DFT results

## YZnPS (R-3m)
r2SCAN+D3(BJ)-ATM results
volume: 21.8 Å³/atom

## Ta2NbFe8Ga (P3m1), neutral Fe vacancy (site 3 of 4), 36-atom cell, from the pure elements
PET-OMat-S (machine-learned potential) results
formation energy: 1.81 eV

## ordered AlP$_{0.6}$Sb$_{0.4}$ (Imm2), neutral $\mathrm{V_{P}}$ defect (site 1 of 2), supercell of 50 atoms
DFT (r2SCAN) results
mean outward shift of the defect site's first shell of neighbours: -0.282 Å
largest shift of a host atom: 0.488 Å

## (001)-oriented Ba$_2$Mg$_2$Ga surface (C2/c), 11.2 Å thick film
DFT-PBEsol results
density of states within about 0.2 eV of the Fermi level: 0.901 states/eV per atom

## (010)-oriented In$_4$Bi surface (C2/m), 4.7 Å thick film
hybrid DFT (HSE06) results
density of states within about 0.2 eV of the Fermi level: 0.303 states/eV per atom

## TaSe2 (P-6m2), Nb substituting for Ta (site 1 of 3), 1 in 12
DFT (r2SCAN) results
remark: doubtful: it includes the strain energy of another functional's geometry
substitution energy: -0.19 eV

## YRhAu$_2$ (P4/mmm), neutral $\mathrm{Rh_{Au}}$ defect, supercell of 32 atoms
DFT (r2SCAN) results
mean outward shift of the defect site's first shell of neighbours: -0.031 Å
largest shift of a host atom: 0.087 Å

## MgY$_4$Ag$_5$ (P4/mmm), neutral $\mathrm{V_{Ag}}$ defect (site 3 of 3), relative to the pure elements, supercell of 40 atoms
DFT-PBEsol results
formation energy: 1.43 eV

## (10-10)-oriented Pb$_6$Se$_5$Te surface (P-3m1), 7.5 Å thick film
DFT-PBEsol results
electron affinity: 4.21 eV

## wolframite-type MgWO$_4$, $\mathrm{Ti_{W}}$ defect, 1 of 8 replaced
r2SCAN+D3(BJ) results
remark: doubtful: it includes the strain energy of another functional's geometry
substitution energy: 2.19 eV

## HgZn4S3Te2 (R3m), (11-20) surface, 4.1 Å film
DFT (r2SCAN) results
electron affinity: 3.40 eV

## Rh$_5$NiS$_8$ (I-4m2), neutral $\mathrm{V_{S}}$ defect (next to 4 Rh), supercell of 28 atoms
DFT (r2SCAN) results
density of states within about 0.4 eV of the Fermi level: 0.591 states/eV per atom

## (100)-oriented ordered In$_{0.4}$Ga$_{0.6}$As$_{0.2}$Sb$_{0.8}$ surface (Imm2), 8.7 Å thick film
hybrid DFT (HSE06) results
calculated smallest direct gap: 1.151 eV

## (100)-oriented SrMg$_2$PtIn surface (I4mm), 8.7 Å thick film
DFT-PBEsol results
density of states within about 0.2 eV of the Fermi level: 0.610 states/eV per atom

## MoVSe$_4$ (Pm), 2D sheet, thickness 1 layer
DFT (LDA) results
work function: 5.68 eV

## MgCdTe2 (Pmc21), (110) surface, 11.9 Å film
DFT (r2SCAN) results
electron affinity: 3.52 eV

## CaMgP2Se6 (R3), sheet, 2 layers
HSE06+D3 results
calculated band gap: 3.16 eV

## VIr$_3$ (Pm-3m), $\mathrm{Mn_{V}}$ defect, 1 of 8 replaced
DFT-PBEsol results
density of states within about 0.4 eV of the Fermi level: 0.676 states/eV per atom
spin polarisation near the Fermi level: 14.12 %
net spin moment of the cell: 3.209 μB
largest spin moment on one atom: 2.938 μB

## (001)-oriented LiBeN surface (P2$_1$/c), 9.4 Å thick film
PBEsol+D3(BJ) results
remark: doubtful: it includes the strain energy of another functional's geometry
surface energy: 3.12 J/m2

## Y$_2$ZnIn (P4/mmm)
EV93 results
density of states within about 0.2 eV of the Fermi level: 0.701 states/eV per atom
mean Fermi velocity: 3.306 10⁵ m/s

## Hf3TiS5Se3 (Cm), sheet, 2 layers
DFT (LDA) results
electron affinity: 5.70 eV

## TaNb$_{14}$Mo (P4/mmm)
hybrid DFT (HSE06) results
density of states within about 0.4 eV of the Fermi level: 1.123 states/eV per atom

## Y$_3$Au$_3$Ag$_3$In$_2$Ga (Imm2)
WC results
calculated band gap: 0.00 eV

## Ti4InBiN2 (P-6m2), neutral Bi-on-Ti antisite (site 2 of 2), 32-atom cell
DFT (r2SCAN) results
mean outward shift of the defect site's first shell of neighbours: 0.265 Å
largest shift of a host atom: 0.277 Å

## (11-20)-oriented ordered Sn$_{0.2}$Ge$_{0.8}$S$_{0.4}$Te$_{0.6}$ surface (R3m), 6.1 Å thick film
DFT-PBEsol results
ionization potential: 4.70 eV

## TiNbCN (P4mm), neutral Nb vacancy (next to 1 C and 5 N), 32-atom cell
rSCAN results
density of states within about 0.4 eV of the Fermi level: 0.347 states/eV per atom

## (100)-oriented Co$_2$Pt$_5$Ni$_3$ surface (C2/m), 16.3 Å thick film
DFT (r2SCAN) results
work function: 4.66 eV

## GaAl$_5$PAs$_5$ (Pmm2), neutral $\mathrm{Al_{As}}$ defect (site 2 of 5), supercell of 24 atoms
MGGAC results
calculated widest gap near the Fermi level: 0.791 eV
calculated gap between filled and empty levels: 0.000 eV

## TiCoGe (Pnma), $\mathrm{Ga_{Ge}}$ defect, 1 of 8 replaced
DFT (LDA) results
remark: doubtful: it includes the strain energy of another functional's geometry
substitution energy: 0.65 eV

## (100)-oriented TiMn$_2$Ga$_5$ surface (I4/mmm), 3.8 Å thick film
HISS results
calculated band gap: 0.00 eV

## ordered Si$_{0.5}$Ge$_{0.5}$SbSe$_3$ (R3)
HSE06+D3(BJ) results
calculated band gap: 0.64 eV

## (101)-oriented ScTi$_2$Ga$_4$ surface (I4/mmm), 8.3 Å thick film
hybrid DFT (HSE06) results
remark: doubtful: it includes the strain energy of another functional's geometry
surface energy: 1.57 J/m2